DFT results

an optimally tuned hybrid (PBE-based, with a spin-orbit correction) gives triclinic RbAlTiO$_4$ (#2) a calculated energy difference ΔE$_g$ between the smallest direct and fundamental band gaps using the optimally tuned (OT) hybrid of 0.00 eV.